First-principles data

Au2AgSn (P4/mmm), neutral Au vacancy, 32-atom cell, from the pure elements by r²SCAN+rVV10 (remark: doubtful: it includes the strain energy of another functional's geometry) -> defect formation energy 0.66 eV
HfZrTaWSi₂ (Pmn2₁, no. 31) by DFT (r2SCAN) -> density 11.15 g/cm³, mean distance to the nearest neighbour 2.617 Å, lattice constant a 3.553 Å, lattice constant b 6.955 Å, lattice constant c 8.323 Å, mean distance from Hf to its 4 nearest neighbours 2.762 Å
HfFeGe (P4/nmm, no. 129) by hybrid DFT (HSE06) -> density of states within about 0.2 eV of the Fermi level 0.465 states/eV per atom
Pd₂Se₃ (Cmcm, no. 63), isolated sheet, 3 monolayers by HSEsol -> computed smallest direct gap 1.159 eV